Simulation summary

crystal  symmetry  case  theory  remark  result
CaMn₂P₂  I4/mmm, no. 139  -  DFT-PBEsol  -  lattice constant a 3.812 Å; lattice constant c 9.859 Å; density 4.912 g/cm³; mean distance to the nearest neighbour 2.380 Å; mean distance from Ca to its 16 nearest neighbours 3.058 Å
K2TlTaSe4  I-42m  -3.6% biaxial strain in the (001) plane, other dimensions held  DFT-r2SCAN  without LO-TO splitting  highest zone-center phonon 274 cm⁻¹
ordered Cd₀.₃₇₅Zn₀.₆₂₅S  P3m1, no. 156  -  DFT-r2SCAN  -  volume 21.6 Å³ per atom
Rb₂TiCl₂I₄  C2/m, no. 12  -  PET-OMat-S (machine-learned potential)  -  volume 39.4 Å³ per atom
GePb₂C₂Sn  P3m1, no. 156  -  TPSS  doubtful: it includes the strain energy of another functional's geometry  formation energy 0.93 eV per atom
ScMn2Si2  I4/mmm  -  MACE-MPA-0 (machine-learned potential)  -  shear modulus (Hill average) 70.41 GPa; Young's modulus (Hill average) 175.1 GPa; elastic constant C11 162.8 GPa; elastic constant C12 86.81 GPa; elastic constant C13 71.64 GPa; elastic constant C33 248.4 GPa
CoPSe  Pmn2₁, no. 31  -  DFT-PBEsol  without LO-TO splitting  highest zone-center phonon 420 cm⁻¹
α-As2Te3  C2/m  -1.5% uniaxial strain along [001]  rVV10  -  lowest optical phonon at the zone centre (negative if imaginary) 40.13 cm⁻¹
SnGe2SiO8  Immm  -  DFT-HSE06  -  formation energy -1.88 eV per atom
WMoRhRu  Pmmm, no. 47  -  DFT-r2SCAN  -  volume 14.6 Å³ per atom
HfRhNiSn  F-43m  -  r2SCAN-L  -  density of states within about 0.2 eV of the Fermi level 0.665 states/eV per atom; mean Fermi velocity 3.472 10⁵ m/s
ordered AlP₀.₄As₀.₆  I-4m2, no. 119  -  GFN1-xTB (tight binding)  -  shear modulus (Hill average) 31.56 GPa; Young's modulus (Hill average) 82.12 GPa; elastic constant C11 118.7 GPa; elastic constant C12 32.09 GPa; elastic constant C13 55.33 GPa; elastic constant C33 96.10 GPa
Al₇AsSb₆  R3m, no. 160  -  MS1  -  hole mass (harmonic mean over directions) 0.239 m_e
ScZrTaO₆  P4₂nm, no. 102  under biaxial strain of -1.2% in the (001) plane  DFT-HSE06  -  computed band gap 5.02 eV
Hf₄P  Pm-3m, no. 221  -  DFT-PBEsol  -  lowest optical phonon at the zone centre (negative if imaginary) -54.60 cm⁻¹
FeAu3  Pmmn  -  DFT-r2SCAN  without LO-TO splitting  highest zone-center phonon 171 cm⁻¹
YNi2GeP  I4mm  -  HSE12s  -  computed band gap 0.00 eV
infinite-layer LaNiO₂  -  under biaxial strain of -3% in the (100) plane  DFT-HSE06  -  computed band gap 0.00 eV
CsYSe2  R-3m  -  DFT-PBEsol  -  elastic constant C13 23.72 GPa; elastic constant C33 76.99 GPa; elastic constant C44 24.78 GPa; Poisson's ratio (Hill average) 0.250; longitudinal speed of sound in a polycrystal 3.719 km/s; transverse speed of sound in a polycrystal 2.147 km/s
Cu₂HgPbS₄  I-42m, no. 121  -  PET-MAD-S 1.6 (machine-learned potential)  without LO-TO splitting  highest zone-center phonon 297 cm⁻¹
ScLaPt₂Al₂  P-3m1, no. 164  -  DFT-HSE06  -  volume 20.1 Å³ per atom
Cd₂TiSe₂S₂  Fmm2, no. 42  -  DFT-HSE06  -  computed smallest direct gap 2.614 eV
TiNb₂Mn₃  P4/mmm, no. 123  uniaxial [100] strain of +1%  rVV10+SOC  -  magnetic moment 0.04 μB per atom
GaAl₂P₃  I-4m2, no. 119  under biaxial strain of -2% in the (001) plane  MS-B86bl  -  computed band gap 1.73 eV
HgZn3Se2Te2  R3m  +2% uniaxial strain along [1-100], other dimensions held  MACE-MPA-0 (machine-learned potential)  -  energy relative to the unstrained cell 2.503 meV/atom; uniaxial stress, positive in tension 1.396 GPa
H₂AsPZrO₆  P3m1, no. 156  -  r2SCAN+D3(BJ)  doubtful: the cell and its end members may not have kept one structure  energy of mixing from H2P2ZrO6 and H2As2ZrO6 in the P-3m1 structure 1.886 meV/atom
Zr₂TaIr  P4₂/mmc, no. 131  -  DFT-r2SCAN  -  density 12.36 g/cm³; mean distance to the nearest neighbour 2.701 Å; lattice constant a 5.319 Å; lattice constant c 5.279 Å; mean distance from the Zr site to its 14 nearest neighbours 3.085 Å
Mg₂AgAlSe₄  I-42m, no. 121  -  DFT (LDA)  -  electron effective mass 0.15 electron masses
Ti3N2  R3m  -  DFT-HSE06  doubtful: it includes the strain energy of another functional's geometry  formation energy -1.51 eV per atom
Ru₂AuGa₄  I4/mmm, no. 139  -  rev-vdW-DF2  doubtful: it includes the strain energy of another functional's geometry  formation energy -0.11 eV per atom
BaAg₂VS₄  I222, no. 23  -  DFT-r2SCAN  -  magnetic moment 0.13 μB per atom
AgCuTlInTe₄  I-4, no. 82  -  DFT-HSE06  -  computed band gap 0.22 eV